Calculated properties

[r2SCAN+rVV10] CoAsS (120) [Pca2_1]/BaTiO3 (11-20) [R3m]: ideal work of separation (W_sep) = 0.818 J m-2, shortest nearest-neighbour distance across the interface = 1.87 angstrom, interface dipole = 0.795 eV
[r2SCAN+rVV10] Fm-3m LaN(100) on R3m MoS2(0001): ideal work of separation (W_sep) = 0.686 J m-2, shortest nearest-neighbour distance across the interface = 3.23 angstrom, interface dipole = -1.63 eV
[r2SCAN+rVV10] Pm-3n Cr3Si(100) on R32 Ni3Se2(01-12): ideal work of separation (W_sep) = 2.97 J m-2, shortest nearest-neighbour distance across the interface = 2.25 angstrom, ΔΦ (film relative to the substrate) = -0.729 eV
[r2SCAN+rVV10] Pt (111) [Fm-3m]/RbNdO2 (10-14) [R-3m], fit 3 (remark: this method failed a lab check: work of separation): ideal work of separation (W_sep) = 1.01 J m-2
[r2SCAN+rVV10] Cr3Si (100) [Pm-3n]/Mg (10-10) [P6_3/mmc], fit 2: ideal work of separation (W_sep) = 2.34 J m-2, shortest nearest-neighbour distance across the interface = 2.59 angstrom, ΔΦ (film relative to the substrate) = 1.20 eV
[r2SCAN+rVV10] P63/mmc Mg(0001) on P63/mmc CrSb(10-10): ideal work of separation (W_sep) = 1.49 J m-2, shortest nearest-neighbour distance across the interface = 2.74 angstrom, ΔΦ (film relative to the substrate) = -1.12 eV
[r2SCAN+rVV10] SrMg (110) [Pm-3m]/Ni3Ge (110) [Pm-3m]: ideal work of separation (W_sep) = 2.91 J m-2, shortest nearest-neighbour distance across the interface = 2.62 angstrom, ΔΦ (film relative to the substrate) = -1.57 eV
[r2SCAN+rVV10] PtSe2 (0001) [P-3m1]/Rb2Se (111) [Fm-3m] (remark: this method failed a lab check: work of separation): ideal work of separation (W_sep) = 0.263 J m-2
[r2SCAN+rVV10] Ga2AsP (001) [P-4m2] [zincblende (100)]/SrTiN2 (001) [P4/nmm]: ideal work of separation (W_sep) = 1.38 J m-2, shortest nearest-neighbour distance across the interface = 1.94 angstrom, interface dipole = 2.73 eV
[r2SCAN+rVV10] CaCd2As2 (10-11) [P-3m1]/Mg3NF3 (100) [Pm-3m]: ideal work of separation (W_sep) = 0.720 J m-2, shortest nearest-neighbour distance across the interface = 2.40 angstrom, interface dipole = 0.901 eV
[r2SCAN+rVV10] Pt (100) [Fm-3m]/CrSb (10-10) [P6_3/mmc]: ideal work of separation (W_sep) = 3.33 J m-2, shortest nearest-neighbour distance across the interface = 2.54 angstrom, ΔΦ (film relative to the substrate) = 0.824 eV
[r2SCAN+rVV10] Cu (111) [Fm-3m]/BaGeO3 (001) [P2_12_12_1] (remark: this method failed a lab check: work of separation): ideal work of separation (W_sep) = 0.691 J m-2